First-principles data

* GaBiO2S (P4mm, #99), Te_S defect, substitution level 1/6: DD-PBE0 calculated largest spacing between adjacent energy levels near the Fermi level 1.900 eV, calculated gap between the highest occupied and lowest unoccupied levels 1.900 eV
* P2Se (P21/m, #11), Si_P defect (next to 3 P), substitution level 1/16: vdW-DF calculated largest spacing between adjacent energy levels near the Fermi level 0.221 eV, calculated gap between the highest occupied and lowest unoccupied levels 0.000 eV
* V5Se4 (I4/m, #87): DFT-r2SCAN mean density of states in a window of roughly ±0.2 eV centred on E_F 0.701 states/eV per atom
* AuPd8Sr3 (C2/m, #12): GAM mean density of states in a window of roughly ±0.4 eV centred on E_F 0.629 states/eV per atom
* magnesium acetylide (MgC2) (P42/mnm, #136), Au_Mg defect, substitution level 1/16: DFT-r2SCAN ΔE_sub 3.8 eV
* ScKS2 (R-3m, #166), (11-20) facet, 7.6 Å thick film: DFT-PBEsol calculated direct gap E_g,dir 2.106 eV
* La2Be2O5 (C2/c, #15), H_i (q = 0) defect, 36-atom host supercell: DFT-r2SCAN net spin magnetic moment per cell 1 Bohr magnetons, maximum local spin moment 0.162 Bohr magnetons
* AgW7 (Cmmm, #65), (0 1 0) facet, 11.1 Å thick film: DFT-HSE06 mean density of states in a window of roughly ±0.2 eV centred on E_F 0.593 states/eV per atom
* Hf5Ru4Zn (P4/mmm): DFT-r2SCAN lattice parameter a 3.230 Å, lattice parameter c 16.31 Å, crystal density 13.30 g cm⁻³, mean distance to the closest neighbouring atom 2.799 Å, minimum nearest-neighbour distance 2.790 Å
* AuAg5Zn6 (Cmmm): DFT-r2SCAN lattice parameter a 4.424 Å, unit-cell parameter b 13.24 Å, lattice parameter c 6.357 Å, crystal density 10.07 g cm⁻³, mean distance to the closest neighbouring atom 2.703 Å, minimum nearest-neighbour distance 2.697 Å
* GeSi5 (P21/m, #11): DFT-r2SCAN V/N 21 A^3/atom
* Zr5Fe4Rh (P4/mmm): MACE-MPA-0 (machine-learned potential) (remark: without LO-TO splitting) maximum zone-center phonon frequency (no LO-TO splitting) 226 cm⁻¹
* Ga3In4As2Sb5 (P1, #1), In_As (q = 0) defect (next to 4 Ga and 2 In), 28-atom host supercell: DFT-PBEsol mean outward relaxation of the nearest neighbours around the defect 0.254 Å, greatest distance moved by any host atom 0.319 Å
* Y8TeSeS8 (P-1, #2): MACE-MPA-0 (machine-learned potential) incompressibility 56 GPa
* Ta3Zr2Si4 (P21/c, #14), (0 1 0) facet, 13.6 Å thick film: vdW-DF3-opt1 (remark: doubtful: it includes the strain energy of another functional's geometry) surface energy 2.8 J m⁻²
* Ru5GeSi4 (P4/mmm, #123), (1 1 0) facet, 4.1 Å thick film: DFT-PBEsol work function φ 4.8 eV
* Ga2In3AsSb4 (Cm, #8), (0 1 0) facet, 4.4 Å thick film: DFT-HSE06 calculated direct gap E_g,dir 1.889 eV
* D022 Ni3Ta (I4/mmm, #139): DFT-HSE06 mean density of states in a window of roughly ±0.2 eV centred on E_F 0.262 states/eV per atom, average band velocity magnitude at E_F 6.298 10⁵ m/s
* B5N3PAs (Imm2): DFT-r2SCAN calculated largest spacing between adjacent energy levels near the Fermi level 0.712 eV, calculated gap between the highest occupied and lowest unoccupied levels 0.712 eV
* BeMgSe2 (Cm, #8), Po_Se defect (next to 1 Be), substitution level 1/24: r2SCAN+D3(BJ)-ATM (remark: doubtful: it includes the strain energy of another functional's geometry) ΔE_sub 2.0 eV
* SnAg5 (Cmmm, #65), (1 0 0) facet, 6.3 Å thick film: DFT-r2SCAN mean density of states in a window of roughly ±0.2 eV centred on E_F 0.374 states/eV per atom
* GaCuSiO4 (I212121, #24), Al_Si defect, substitution level 1/4: DFT-PBEsol net spin magnetic moment per cell 1 Bohr magnetons, maximum local spin moment 0.227 Bohr magnetons
* In2NP (P3m1, #156), C_N defect (site 1 of 3), substitution level 1/9: PET-OMat-S+D3(BJ) (machine-learned potential) ΔE_sub 2.4 eV
* AgAu5 (Cmmm, #65): PBEsol+D3(BJ) mean density of states in a window of roughly ±0.2 eV centred on E_F 0.282 states/eV per atom
* clinopyroxene cobalt metagermanate, V_O (q = 0) defect (site 2 of 3), 40-atom host supercell: PBEsol+DMFT largest local d moment surviving at long times in the paramagnet 2.899 Bohr magnetons, largest instantaneous d-shell magnetic moment 2.920 Bohr magnetons
* anti-ThCr2Si2-type BiGd2O2, (1 0 0) facet, 5.8 Å thick film: DFT-HSE06 mean density of states in a window of roughly ±0.2 eV centred on E_F 0.159 states/eV per atom, maximum local spin moment 6.937 Bohr magnetons
* ScGe3 (P63/mmc): DFT-PBEsol V/N 18 A^3/atom
* Al2Ag3La (P6/mmm, #191), Au_Ag defect, doped with 16.7% gold: MS2 mean density of states in a window of roughly ±0.4 eV centred on E_F 0.539 states/eV per atom
* VCoSr2O6 (Fm-3m, #225): SG4 polycrystalline shear modulus in the Voigt-Reuss-Hill approximation 105.3 GPa, E_Hill 266.8 GPa, stiffness matrix element C11 307.1 GPa, stiffness matrix element C12 132.5 GPa, stiffness matrix element C44 119.4 GPa, Poisson's ratio from the Hill-averaged bulk and shear moduli 0.267
* Pb2Rh (I4/mcm, #140): DFT (LDA) mean density of states in a window of roughly ±0.4 eV centred on E_F 0.580 states/eV per atom
* GaAuTe2 (Ibam, #72), ultrathin sheet, number of layers: 1: HSE06+D3(BJ) calculated direct gap E_g,dir 1.931 eV, directionally averaged hole effective mass (harmonic mean) 0.268 m₀
* Hf3TiC4 (Cmce): PET-OMat-S (machine-learned potential) V/N 13 A^3/atom